With r²SCAN+rVV10, we obtain for amorphous 94SiO2–6ZrO2 (mol%) (remark: a learned potential made the glass) a harmonic cV at 500 K of 0.919 J/(g K) and a harmonic cV at 600 K of 0.980 J/(g K). With r²SCAN+rVV10, we obtain for amorphous Al0.85Sc0.15O1.225N0.183 (remark: a learned potential made the glass) a harmonic cV at 100 K of 0.219 J/(g K), a harmonic cV at 150 K of 0.389 J/(g K), a harmonic cV at 200 K of 0.540 J/(g K), a harmonic cV at 250 K of 0.663 J/(g K), a harmonic cV at 300 K of 0.760 J/(g K) and a harmonic cV at 400 K of 0.892 J/(g K). With r²SCAN+rVV10, we obtain for amorphous Hf0.61Ba0.39O0.739N0.581 (remark: a learned potential made the glass) a harmonic cV at 100 K of 0.133 J/(g K), a harmonic cV at 150 K of 0.179 J/(g K), a harmonic cV at 200 K of 0.213 J/(g K), a harmonic cV at 250 K of 0.237 J/(g K), a harmonic cV at 300 K of 0.255 J/(g K) and a harmonic cV at 400 K of 0.277 J/(g K). Calculations on amorphous 28.1Al2O3–15.8B2O3–28.8CaO–27.3SiO2 (mol%) with r²SCAN+rVV10 (remark: a learned potential made the glass) yield a harmonic cV at 500 K of 0.997 J/(g K) and a harmonic cV at 600 K of 1.06 J/(g K). Calculations on amorphous 72.6SiO2–19.1K2O–8.3B2O3 (mol%) with r²SCAN+rVV10 (remark: a learned potential made the glass) yield a harmonic cV at 500 K of 0.942 J/(g K) and a harmonic cV at 600 K of 0.997 J/(g K). With r²SCAN+rVV10, we obtain for amorphous Sb28Ge22Si20Te30 (remark: a learned potential made the glass) a harmonic cV at 500 K of 0.259 J/(g K) and a harmonic cV at 600 K of 0.261 J/(g K). With r²SCAN+rVV10, we obtain for amorphous Ge32Sb27Se41 (remark: a learned potential made the glass) a harmonic cV at 500 K of 0.277 J/(g K) and a harmonic cV at 600 K of 0.279 J/(g K). Calculations on amorphous Si93O7 (mass density 2.329 g cm⁻³) with r²SCAN+rVV10 (remark: a learned potential made the glass) yield a harmonic cV at 100 K of 0.297 J/(g K), a harmonic cV at 150 K of 0.461 J/(g K), a harmonic cV at 200 K of 0.583 J/(g K), a harmonic cV at 250 K of 0.667 J/(g K), a harmonic cV at 300 K of 0.725 J/(g K) and a harmonic cV at 400 K of 0.795 J/(g K). With r²SCAN+rVV10, we obtain for amorphous Si42S58 (remark: a learned potential made the glass) a harmonic cV at 100 K of 0.326 J/(g K), a harmonic cV at 150 K of 0.456 J/(g K), a harmonic cV at 200 K of 0.553 J/(g K), a harmonic cV at 250 K of 0.621 J/(g K), a harmonic cV at 300 K of 0.669 J/(g K) and a harmonic cV at 400 K of 0.726 J/(g K). With r²SCAN+rVV10, we obtain for amorphous H42C23N18Si17 at 2.080 g/cm³ (remark: a learned potential made the glass) a harmonic cV at 500 K of 1.41 J/(g K) and a harmonic cV at 600 K of 1.56 J/(g K). Calculations on non-crystalline Si–B–O–N (24.5 at.% Si, 16.3 at.% B, 30.8 at.% O and 28.4 at.% N) with r²SCAN+rVV10 (remark: a learned potential made the glass) yield a harmonic cV at 100 K of 0.216 J/(g K), a harmonic cV at 150 K of 0.372 J/(g K), a harmonic cV at 200 K of 0.515 J/(g K), a harmonic cV at 250 K of 0.643 J/(g K), a harmonic cV at 300 K of 0.754 J/(g K) and a harmonic cV at 400 K of 0.929 J/(g K). Calculations on amorphous Ge33S67 with r²SCAN+rVV10 (remark: a learned potential made the glass) yield a harmonic cV at 100 K of 0.274 J/(g K), a harmonic cV at 150 K of 0.364 J/(g K), a harmonic cV at 200 K of 0.423 J/(g K), a harmonic cV at 250 K of 0.459 J/(g K), a harmonic cV at 300 K of 0.483 J/(g K) and a harmonic cV at 400 K of 0.509 J/(g K). Calculations on amorphous 50Al2O3–28Y2O3–13Sc2O3–9La2O3 (mol%) with r²SCAN+rVV10 (remark: a learned potential made the glass) yield a harmonic cV at 100 K of 0.206 J/(g K), a harmonic cV at 150 K of 0.326 J/(g K), a harmonic cV at 200 K of 0.424 J/(g K), a harmonic cV at 250 K of 0.499 J/(g K), a harmonic cV at 300 K of 0.555 J/(g K) and a harmonic cV at 400 K of 0.630 J/(g K). With r²SCAN+rVV10, we obtain for amorphous Sb21Si18S61 (remark: a learned potential made the glass) a harmonic cV at 500 K of 0.470 J/(g K) and a harmonic cV at 600 K of 0.478 J/(g K). With r²SCAN+rVV10, we obtain for amorphous Si73H27 (mass density 2.068 g cm⁻³) (remark: a learned potential made the glass) a harmonic cV at 500 K of 0.983 J/(g K) and a harmonic cV at 600 K of 1.02 J/(g K). With r²SCAN+rVV10, we obtain for amorphous 45.2HfO2–41.8SiO2–13Al2O3 (mol%) (remark: a learned potential made the glass) a harmonic cV at 500 K of 0.510 J/(g K) and a harmonic cV at 600 K of 0.535 J/(g K). With r²SCAN+rVV10, we obtain for amorphous 45.4ZnO–22Al2O3–19.9In2O3–12.8SnO2 (mol%) (remark: a learned potential made the glass) a harmonic cV at 100 K of 0.197 J/(g K), a harmonic cV at 150 K of 0.292 J/(g K), a harmonic cV at 200 K of 0.368 J/(g K), a harmonic cV at 250 K of 0.426 J/(g K), a harmonic cV at 300 K of 0.469 J/(g K) and a harmonic cV at 400 K of 0.526 J/(g K). Calculations on amorphous Si51B39P10 oxide with r²SCAN+rVV10 (remark: a learned potential made the glass) yield a harmonic cV at 100 K of 0.288 J/(g K), a harmonic cV at 150 K of 0.437 J/(g K), a harmonic cV at 200 K of 0.566 J/(g K), a harmonic cV at 250 K of 0.678 J/(g K), a harmonic cV at 300 K of 0.775 J/(g K) and a harmonic cV at 400 K of 0.929 J/(g K). With r²SCAN+rVV10, we obtain for amorphous Ge34As32Te34 (remark: a learned potential made the glass) a harmonic cV at 100 K of 0.196 J/(g K), a harmonic cV at 150 K of 0.230 J/(g K), a harmonic cV at 200 K of 0.246 J/(g K), a harmonic cV at 250 K of 0.255 J/(g K), a harmonic cV at 300 K of 0.259 J/(g K) and a harmonic cV at 400 K of 0.264 J/(g K). Calculations on non-crystalline Al–Mg–Ca–O–N (29.7 at.% Al, 11.2 at.% Mg, 7.8 at.% Ca, 27.2 at.% O and 24.1 at.% N) with r²SCAN+rVV10 (remark: a learned potential made the glass) yield a harmonic cV at 500 K of 0.986 J/(g K) and a harmonic cV at 600 K of 1.03 J/(g K). With r²SCAN+rVV10, we obtain for amorphous Ge24Te40Se36 (remark: a learned potential made the glass) a harmonic cV at 500 K of 0.253 J/(g K) and a harmonic cV at 600 K of 0.254 J/(g K). With r²SCAN+rVV10, we obtain for amorphous Si0.93Mg0.07O0.965N0.643 (remark: a learned potential made the glass) a harmonic cV at 100 K of 0.217 J/(g K), a harmonic cV at 150 K of 0.371 J/(g K), a harmonic cV at 200 K of 0.507 J/(g K), a harmonic cV at 250 K of 0.623 J/(g K), a harmonic cV at 300 K of 0.721 J/(g K) and a harmonic cV at 400 K of 0.870 J/(g K). Calculations on amorphous In46Ga27Zn27 oxide with r²SCAN+rVV10 (remark: a learned potential made the glass) yield a harmonic cV at 100 K of 0.189 J/(g K), a harmonic cV at 150 K of 0.273 J/(g K), a harmonic cV at 200 K of 0.337 J/(g K), a harmonic cV at 250 K of 0.383 J/(g K), a harmonic cV at 300 K of 0.416 J/(g K) and a harmonic cV at 400 K of 0.458 J/(g K). Calculations on amorphous W51Hf39Ni10 with DFT-r2SCAN (remark: a learned potential made the glass; some cells are partly ordered) yield a harmonic cV at 100 K of 0.110 J/(g K), a harmonic cV at 150 K of 0.128 J/(g K), a harmonic cV at 200 K of 0.136 J/(g K), a harmonic cV at 250 K of 0.140 J/(g K), a harmonic cV at 300 K of 0.142 J/(g K) and a harmonic cV at 400 K of 0.144 J/(g K). Calculations on amorphous Hf0.57Al0.43O1.276N0.339 with r²SCAN+rVV10 (remark: a learned potential made the glass) yield a harmonic cV at 100 K of 0.127 J/(g K), a harmonic cV at 150 K of 0.196 J/(g K), a harmonic cV at 200 K of 0.254 J/(g K), a harmonic cV at 250 K of 0.300 J/(g K), a harmonic cV at 300 K of 0.335 J/(g K) and a harmonic cV at 400 K of 0.382 J/(g K). Calculations on amorphous Al0.5Y0.5O0.93N0.38 with r²SCAN+rVV10 (remark: a learned potential made the glass) yield a harmonic cV at 100 K of 0.200 J/(g K), a harmonic cV at 150 K of 0.314 J/(g K), a harmonic cV at 200 K of 0.406 J/(g K), a harmonic cV at 250 K of 0.477 J/(g K), a harmonic cV at 300 K of 0.531 J/(g K) and a harmonic cV at 400 K of 0.602 J/(g K). With r²SCAN+rVV10, we obtain for amorphous Ge40Te37Se23 (remark: a learned potential made the glass) a harmonic cV at 500 K of 0.260 J/(g K) and a harmonic cV at 600 K of 0.262 J/(g K). With r²SCAN+rVV10, we obtain for amorphous 39SnO2–35.2GeO2–13.8In2O3–11.9Ga2O3 (mol%) (remark: a learned potential made the glass) a harmonic cV at 500 K of 0.495 J/(g K) and a harmonic cV at 600 K of 0.513 J/(g K). Calculations on amorphous Co82Zr7B6Fe5 with DFT-r2SCAN (remark: a learned potential made the glass; some cells are partly ordered) yield a harmonic cV at 100 K of 0.231 J/(g K), a harmonic cV at 150 K of 0.310 J/(g K), a harmonic cV at 200 K of 0.352 J/(g K), a harmonic cV at 250 K of 0.376 J/(g K), a harmonic cV at 300 K of 0.390 J/(g K) and a harmonic cV at 400 K of 0.406 J/(g K). Calculations on amorphous Si43C36H21 at 2.448 g/cm³ with r²SCAN+rVV10 (remark: a learned potential made the glass) yield a harmonic cV at 100 K of 0.185 J/(g K), a harmonic cV at 150 K of 0.360 J/(g K), a harmonic cV at 200 K of 0.529 J/(g K), a harmonic cV at 250 K of 0.679 J/(g K), a harmonic cV at 300 K of 0.806 J/(g K) and a harmonic cV at 400 K of 0.992 J/(g K). With r²SCAN+rVV10, we obtain for amorphous 80.2SnO2–19.8Al2O3 (mol%) (remark: a learned potential made the glass) a harmonic cV at 500 K of 0.525 J/(g K) and a harmonic cV at 600 K of 0.546 J/(g K). With DFT-r2SCAN, we obtain for amorphous Ni56B23Mo21 (remark: a learned potential made the glass) a harmonic cV at 100 K of 0.201 J/(g K), a harmonic cV at 150 K of 0.281 J/(g K), a harmonic cV at 200 K of 0.331 J/(g K), a harmonic cV at 250 K of 0.363 J/(g K), a harmonic cV at 300 K of 0.384 J/(g K) and a harmonic cV at 400 K of 0.409 J/(g K).